DFT results

| crystal | symmetry | case | functional | remark | result |
|---|---|---|---|---|---|
| Ga4Al2PAs5 | P1 | - | HSE | - | calculated largest gap near EF 1.861 eV; calculated energy of the lowest unoccupied state relative to the highest occupied state 1.861 eV |
| Ga2Al3P3Sb2 | Cm | antimony-site bismuth (site 2 of 2), 1 out of 6 | revM06 | - | calculated largest gap near EF 2.432 eV; calculated energy of the lowest unoccupied state relative to the highest occupied state 2.432 eV |
| Ba2Ta2O7 (1 1 0) surface | C2/m | 18.6-Å-thick slab | r²SCAN | - | IP 6.32 eV |
| cubic Laves phase PuAl2 | - | plutonium-site lanthanum, 1 out of 16 | PBEsol+D3(BJ)-ATM | doubtful: the moment doesn't fit the electron count, so bands are partly filled on this k-mesh | net μ_spin per cell 5.117 Bohr magnetons; highest spin magnetic moment among all atomic sites 4.819 Bohr magnetons |
| WMo3Se4Te4 | - | neutral antisite molybdenum on the selenium sublattice (site 3 of 4) in a sheet, supercell of 72 atoms | rMS-RPBEl | doubtful | IP 4.70 eV |
| Pd2Co2Ni2Si2Ge | Pm | - | r²SCAN | doubtful: a missing or small moment may come from starting with too little spin, or none | crystal density 8.704 g/cm^3; avg. NN distance rNN 2.316 Å; unit-cell edge length a 5.940 Å; lattice parameter b 3.518 Å; c-axis lattice parameter 5.963 Å |
| TiS3 | P2_1/m | titanium-site zirconium, 1 out of 8 | r2SCAN+D3(BJ) | - | substitution energy -1.00 eV |
| CsC | Pnma | carbon-site phosphorus (6-fold site), 1 out of 16 | BLYP | - | net μ_spin per cell 1.002 Bohr magnetons; highest spin magnetic moment among all atomic sites 0.222 Bohr magnetons |
| Rb2CrCl4 (0 0 1) surface | I4/mmm | 7.9-Å-thick slab | vdW-DF-cx | - | surface energy per unit area 0.18 J/m2 |
| Ba2AuInO4 | P4/mmm | neutral vacant barium site, supercell of 32 atoms | r²SCAN | - | avg. 1NN radial relaxation around the defect (+ outward, − inward) 0.202 Å; maximum atomic displacement in the host lattice 0.256 Å |
| VFe2Pt2 | - | film with its surfaces parallel to the (001) planes, thickness ≈ 8 Å, indexed as {110} in the underlying tetragonal cell, Ni substituted for the outermost Pt | r²SCAN | doubtful | E_vac − EF 4.46 eV |
| SnPtO4 | I41md | - | r2SCAN+rVV10 | - | V/N 11.4 Å^3/atom |
| Y3CuO6 (1 1 0) surface | P-1 | 5.8-Å-thick slab | HISS | - | calculated smallest valence-to-conduction band gap at the same k-point 3.224 eV |
| HfRh3In2 | Cmmm | - | r²SCAN | - | N(E) within ~0.4 eV of EF 0.452 states/eV per atom |
| Mn2Ga2Si (10-10) surface | P-3m1 | 10.4-Å-thick slab | vdW-DF-cx | - | net magnetization 0.91 μB per atom |
| K2TaNbO6 | Fm-3m | - | MS2 | doubtful: it includes the strain energy of another functional's geometry | E_form -2.63 eV/atom |